Computed values

Within r2SCAN+rVV10, the reaction P(SiH3)3(g) + Cl* → P(SiH3)2* + SiH3Cl(g) (exchange with a surface group; the two bonds swap partners) at a surface Ge atom on Ge(001)-(2×1)-Cl surface (2.56 nm² slab cell) (remark: not checked against measurements) is found to have a transition-state energy (relative to the separated reactants) of 0.28 eV and a reverse barrier (from the adsorbed products) of 0.68 eV. Within r2SCAN on r2SCAN+rVV10 geometries, the reaction Si-O + NH3 → Si-NH2 + H-O of one molecule with one Si-O bond in densified vitreous SiO2 (attack on Si bonded to 4 O, cleaving one typical 1.62 Å bond to O that bridges 2 Si at 137°) (remark: barely checked against measurements; the glass is a bond-switching model; probably about 0.2 eV too low, to judge by coupled cluster on molecules; the attacked bond doesn't fully break) is found to have a transition-state energy (relative to the free gas and the empty glass) of 2.61 eV. Within rev-vdW-DF2//r2SCAN+rVV10, the reaction AsH3(g) → AsH2* + H* (dissociative adsorption; AsH2 goes to the Ge atom and H to the P atom) at the two atoms of one dimer (bare Ge and bare P) on clean Ge(001)-2×1 (2.56 nm² cell) (remark: r2SCAN+rVV10 missed its lab check on barriers) is found to have a transition-state energy (relative to the separated reactants) of 0.12 eV and a reverse barrier of 1.41 eV. The reaction Si-O + CH3OH → Si-OCH3 + H-O of one molecule with one Si-O bond in organosilicate glass (SiCOH) with one methyl group to each Si (modelled as Si22C22O33H66) (at one 1.63 Å bond picked as typical, with the attacked Si bonded to 3 O and 1 C, and the leaving O to 2 Si at an angle of 130° to the bond) was studied in r2SCAN on r2SCAN+rVV10 geometries (remark: barely checked against measurements; the glass is a bond-switching model; probably about 0.2 eV too low, to judge by coupled cluster on molecules), where its transition-state energy (relative to the free gas and the empty glass) equals 1.74 eV and its activation barrier (from the molecule's lowest state beside the bond) equals 1.91 eV. The reaction Si-O + H2S → Si-SH + H-O of one molecule with one Si-O bond in amorphous HfSiO4 (at one 1.61 Å bond picked for a low transition state and for a low product, with the attacked Si bonded to 4 O, and the leaving O to 1 Si and 1 Hf at an angle of 137° to the bond) was studied in r2SCAN+rVV10 (remark: barely checked against measurements; a learned potential made the glass; other bonds change too; probably about 0.2 eV too low, to judge by coupled cluster on molecules; the search is unsure in glasses with a metal; the highest of 2 saddles; the attacked bond doesn't fully break; a higher saddle may lie on the way), where its transition-state energy (relative to the free gas and the empty glass) equals 0.08 eV. The reaction Si-Si + HBr → Si-Br + H-Si of one molecule with one Si-Si bond in amorphous SiC:H with a hydrogen content of 42 at.% (simulation cell Si40C44H60) (at one 2.39 Å bond picked for a low transition state, for a low product and as typical, with the attacked Si bonded to 2 C and 2 Si, and the leaving Si to 1 H, 2 C and 1 Si at angles of 98°, 116° and 116° to the bond) was studied in r2SCAN+rVV10 (remark: barely checked against measurements; the glass is a bond-switching model; probably about 0.2 eV too low, to judge by coupled cluster on molecules), where its transition-state energy (relative to the free gas and the empty glass) equals 1.25 eV and its activation barrier (from the molecule's lowest state beside the bond) equals 0.84 eV. Within r2SCAN+rVV10, the reaction Hf-O + NH3 → Hf-NH2 + H-O of one molecule with one Hf-O bond in amorphous HfAl2O5 (at one 2.12 Å bond picked as typical, with the attacked Hf bonded to 6 O, and the leaving O to 2 Al and 1 Hf at angles of 117° and 132° to the bond) (remark: barely checked against measurements; a learned potential made the glass; other bonds change too; probably about 0.2 eV too low, to judge by coupled cluster on molecules; the search is unsure in glasses with a metal; the attacked bond doesn't fully break) is found to have a transition-state energy (relative to the free gas and the empty glass) of 2.42 eV. The reaction P=O + H2 → P(H)-OH of one molecule with one P=O bond in P-doped amorphous SiO2 (PSG) with eight Si atoms for every P atom (simulation cell Si32P4O74) (at a representative 1.45 Å P=O bond, attack at the P of the PO₄ unit with bonds of 1.45, 1.57, 1.58 and 1.58 Å, double-bond O linked to 1 P) was studied in r2SCAN+rVV10 (remark: barely checked against measurements; the glass is a bond-switching model; probably about 0.2 eV too low, to judge by coupled cluster on molecules), where its transition-state energy (relative to the free gas and the empty glass) equals 2.11 eV and its activation barrier (from the molecule's lowest state beside the bond) equals 2.23 eV. The reaction Ta-N + H2 → Ta-H + H-N of one molecule with one Ta-N bond in a-Ta3N5 (attack at Ta 6-fold coordinated by N, leaving N 3-fold coordinated by Ta at 94° and 172° to the reacting bond, one 2.2 Å bond chosen for low TS and product energies) was studied in r2SCAN+rVV10 (remark: barely checked against measurements; a learned potential made the glass; probably about 0.2 eV too low, to judge by coupled cluster on molecules; the search is unsure in glasses with a metal; the attacked bond doesn't fully break), where its transition-state energy (relative to the free gas and the empty glass) equals 0.71 eV and its activation barrier (from the molecule's lowest state beside the bond) equals 0.24 eV. The reaction Si-H + HCl → Si-Cl + H2 of one molecule with one Si-H bond in hydrogenated amorphous Si network (H12Si108) in which 10% of the atoms are H (d(Si–H) = 1.49 Å, site selected for a low-lying TS, Si attacked (Si–H 1.49 Å, Si–Si 2.40, 2.44, 2.47 Å), H leaving (bonded to 1 Si)) was studied in rev-vdW-DF2 on r2SCAN+rVV10 geometries (remark: barely checked against measurements; a learned potential made the glass; other bonds change too; some cells of the glass have a lower form; probably about 0.2 eV too low, to judge by coupled cluster on molecules; the highest of 2 saddles; a higher saddle may lie on the way), where its transition-state energy (relative to the free gas and the empty glass) equals 0.44 eV. The reaction Al-O + HBr → Al-Br + H-O of one molecule with one Al-O bond in a-Al2SiO5 (min. found across such bonds) was studied in r2SCAN+rVV10 (remark: barely checked against measurements; a learned potential made the glass; probably about 0.2 eV too low, to judge by coupled cluster on molecules; the search is unsure in glasses with a metal; the molecule may have easier ways to react), where its transition-state energy (relative to the free gas and the empty glass) equals -0.21 eV. The reaction Sb(CH3)3(g) → Sb(CH3)2* + CH3* (dissociative adsorption) at the two atoms of one dimer (bare As and bare As) on clean InAs(001)-β2(2×4) (the dimer is a top one, 2.96 nm² cell) was studied in r2SCAN+rVV10 (remark: this method missed its lab check on barriers; a higher saddle may lie on the way; the saddle covers only part of the step), where its transition-state energy (relative to the separated reactants) equals 1.52 eV. Within rev-vdW-DF2 on r2SCAN+rVV10 geometries, the reaction In-O + NH3 → In-NH2 + H-O of one molecule with one In-O bond in a-In2O3 (min. found across such bonds) (remark: barely checked against measurements; a learned potential made the glass; probably about 0.2 eV too low, to judge by coupled cluster on molecules; the search is unsure in glasses with a metal) is found to have a transition-state energy (relative to the free gas and the empty glass) of 1.11 eV.